DFT results

r2SCAN meta-GGA run on 27R-SiC in R3m (remark: signs depend on the cell's orientation) finished: second-harmonic coefficient (d33) = 9.41 pm/V, second-harmonic coefficient (d31) = -5.76 pm/V, second-harmonic coefficient (d22) = 0.90 pm/V
r2SCAN meta-GGA run on β-LaSc3(BO3)4 in R32 (remark: signs depend on the cell's orientation) finished: second-harmonic coefficient (d11) = -2.34 pm/V